Calculated properties

With r2SCAN, we obtain for rhombohedral Ir3Se8 (space group R-3) a nearest neighbours (Se–Se) of 2.46 Å and a nearest neighbours (Ir–Se) of 2.49 Å.
Calculations on the (001) orthorhombic GePtY surface (space group Pnma) (PtGe-terminated, with Y beneath) with r2SCAN yield a surface energy of 1.6 J/m2.